Computed values

With r2SCAN with HSE06 band edges, we obtain for Al(Ti) in ilmenite magnesium titanium trioxide an emission linewidth at room temperature for electron capture by the 0 charge state of 0.71 eV.